{"formula": "Ni2Co3IrRu2", "sg": "Pmmm, No. 47", "case": "biaxial ε∥ = -1.5%, (001) plane", "xc": "DFT (LDA)", "density of electronic states g(E) within roughly 0.2 eV on either side of the Fermi level [states/eV per atom]": 1.398, "near-EF spin polarization [%]": -13.37, "maximum local spin moment [Bohr magnetons]": 1.222}